compound; symmetry; case; method; remark; result
CaIr5Si3; P21/m; -; r2SCAN; -; cell volume per atom 15 A^3/atom
tetragonal aluminum tantalate; I41/a; -; r2SCAN; -; total magnetic moment per atom 0.0 μB per atom
rhombohedral CoMn3Si4; R3; (11-23)-oriented surface; r2SCAN; -; E_surf 1.8 J/m2
Mg5Si2O8F2; P21/c; -; r2SCAN; -; formation energy -3.2 eV per atom
tetragonal Al2Fe6C; I4/mmm; -; r2SCAN; -; "largest atomic magnetic moment 2.38 Bohr magnetons; net magnetization 1.53 T; magnitude of the spin polarisation P at the Fermi energy 51 %; lowest energy among non-FM spin configurations, referenced to FM 20 meV per magnetic atom"
monoclinic RuLaB; P21/c; -; r2SCAN; -; cell volume per atom 19 A^3/atom
hexagonal AlFe2TaC2; P63/mmc; -; r2SCAN; -; total magnetic moment per atom 0.0 μB per atom
hexagonal AlMn3NbHf; P63mc; (10-10)-oriented surface; r2SCAN; -; E_surf 2.2 J/m2
triclinic WAlO5; P-1; -; r²SCAN+rVV10; -; "volumetric mass density 6.61 g/cm3; energy relative to competing phases 86 meV atom⁻¹; cohesive energy (E_coh) 6.22 eV per atom"
La5Cr5O14; C2/c; -; HSE06; -; total magnetic moment per atom 0.0 μB per atom
MoRh2Cu; P21/m; -; r2SCAN; -; "volumetric mass density 11.18 g/cm3; energy relative to competing phases 25 meV atom⁻¹; cohesive energy (E_coh) 5.27 eV per atom; density of states at the Fermi energy 0.61 per eV per atom"
orthorhombic BiBaS2F; Aem2; -; r²SCAN+rVV10; -; formation energy -2.0 eV per atom
rhombohedral OsHfScNi3Ba6O18; R3m; (01-18)-oriented surface; r2SCAN; may be polar; E_surf 1.4 J/m2
rhombohedral Al9Pt3Sm; R32; -; PBEsol; 4f levels left out; calculated Eg 0.0 eV
LaPt2PO; Cmcm; no spin; r²SCAN+rVV10; -; formation energy -1.8 eV per atom
Li4OCl2; I4/mmm; -; r2SCAN; -; "shear modulus 29 GPa; elastic modulus (E) 72 GPa"